DFT results

When monoclinic ClFGe (No. 14) is calculated with r²SCAN+rVV10, the highest vibration at Γ, without the longitudinal shift is 452 cm⁻¹, the strongest Raman line between 120 and 400 cm⁻¹ is 284 cm⁻¹, the scattering efficiency of the strongest Raman line between 120 and 400 cm⁻¹ is 456.2 10⁻⁹ per cm and steradian, the scattering efficiency of all the Raman lines between 120 and 400 cm⁻¹, longitudinal ones aside is 815.9 10⁻⁹ per cm and steradian and the share of the strongest Raman line between 120 and 400 cm⁻¹ in the spectrum's area is 32 %.
We ran r²SCAN+rVV10 on ScI3 (R-3) and found that its highest vibration at Γ, without the longitudinal shift is 256 cm⁻¹, its strongest Raman line between 120 and 400 cm⁻¹ is 123 cm⁻¹, its scattering efficiency of the strongest Raman line between 120 and 400 cm⁻¹ is 1187.4 10⁻⁹ per cm and steradian, its scattering efficiency of all the Raman lines between 120 and 400 cm⁻¹, longitudinal ones aside is 1404.6 10⁻⁹ per cm and steradian and its share of the strongest Raman line between 120 and 400 cm⁻¹ in the spectrum's area is 54 %.
We ran DFT-r2SCAN on cubic yttrium palladium antimonide Y3Pd8Sb4 (No. 225) and found that its highest vibration at Γ, without the longitudinal shift is 197 cm⁻¹, its lowest optical vibration is 48 cm⁻¹ and its frequency of Y in step with its own copies is 135 cm⁻¹.
We ran DFT-r2SCAN on TiBeB4 (Immm) and found that its highest vibration at Γ, without the longitudinal shift is 933 cm⁻¹ and its lowest optical vibration is -180 cm⁻¹.
We ran r²SCAN+rVV10 on orthorhombic potassium copper antimonide KCu2Sb4 (No. 70) and found that its highest vibration at Γ, without the longitudinal shift is 212 cm⁻¹ and its lowest optical vibration is -23 cm⁻¹.
When ScRu2Si2 (I4/mmm) is calculated with DFT-r2SCAN, the highest vibration at Γ, without the longitudinal shift is 463 cm⁻¹, the lowest optical vibration is 137 cm⁻¹ and the frequency of Sc in step with its own copies is 133 cm⁻¹.
When KCu2S2 (Pnnm) is calculated with rev-vdW-DF2, the highest vibration at Γ, without the longitudinal shift is 352 cm⁻¹.
When hexagonal sodium barium platinum hydride NaBaPtH3 (No. 194) is calculated with DFT-r2SCAN, the highest vibration at Γ, without the longitudinal shift is 1759 cm⁻¹.